Calculated properties

DFT (r2SCAN) run on L12 AgAu3 (Pm-3m, cubic) finished: shear modulus = 20 GPa, Young's modulus = 58 GPa
r²SCAN+rVV10 run on tetragonal Li3SbS4 (I-42m, tetragonal) finished: shear modulus = 14 GPa, Young's modulus = 37 GPa